Calculated properties

1. amorphous In-Ga-Zn oxide (In:Ga:Zn = 1:3:2), Zn atom (bonded to 4 O at 1.91 to 2.01 Å), defect-free, quenched sample 1: HSE06 on r²SCAN geometries (remark: such values missed their lab check; a learned potential made the glass) quadrupole coupling C_Q of ⁶⁷Zn 22.5 MHz
2. amorphous InGaZnO4 of low density (5.24 g/cm³), Zn atom (bonded to 5 O; 3.25 Å from the defect) at an O vacancy holding two H (charge +2; as one H on metal and a hydroxyl; the missing O was bonded to 2 Ga and 2 Zn; nearest metals Ga at 1.8 Å, Ga at 1.9 Å, Zn at 2.6 Å, Zn at 3.4 Å and Zn at 3.6 Å): LAK on r²SCAN geometries (remark: such values missed their lab check; a learned potential made the glass; includes a lasting rearrangement of the glass) quadrupole coupling C_Q of ⁶⁷Zn 9.0 MHz
3. amorphous oxide with a metal composition of In:Ga:Zn = 1:3:6, Zn atom (bonded to 3 O; to 4 O without the defect; 1.55 Å from the defect) at an O vacancy (charge 0; the missing O was bonded to 1 Ga and 3 Zn; nearest metals Zn at 1.5 Å, Zn at 1.6 Å, Zn at 1.9 Å, Ga at 2.6 Å and Zn at 3.1 Å): r2SCAN (remark: such values missed their lab check; a learned potential made the glass; includes a lasting rearrangement of the glass) quadrupole coupling C_Q of ⁶⁷Zn -16.1 MHz, field-gradient asymmetry η 0.64
4. amorphous oxide with a metal composition of In:Ga:Zn = 1:1:2, Zn atom (bonded to 5 O; 3.46 Å from the defect) at interstitial H (charge +1; as a hydroxyl; nearest metals Zn at 2.5 Å, Zn at 2.6 Å, Zn at 2.6 Å, Zn at 2.9 Å and Zn at 3.0 Å): HSE06 on r²SCAN geometries (remark: such values missed their lab check; a learned potential made the glass; includes a lasting rearrangement of the glass) quadrupole coupling C_Q of ⁶⁷Zn 18.0 MHz
5. a-GaZnO (Ga:Zn = 1:1), Zn atom (bonded to 4 O at 1.92 to 2.02 Å), quenched structure 2, no defects: HSE06 on r²SCAN geometries (remark: such values missed their lab check; a learned potential made the glass) quadrupole coupling C_Q of ⁶⁷Zn -12.5 MHz
6. a-GaZnO (Ga:Zn = 1:5), Zn atom (bonded to 4 O; 2.89 Å from the defect) at an O vacancy (charge +2; the missing O was bonded to 4 Zn; nearest metals Zn at 2.1 Å, Zn at 2.3 Å, Zn at 2.3 Å, Zn at 2.4 Å and Zn at 2.9 Å): LAK on r²SCAN geometries (remark: such values missed their lab check; a learned potential made the glass) quadrupole coupling C_Q of ⁶⁷Zn -20.6 MHz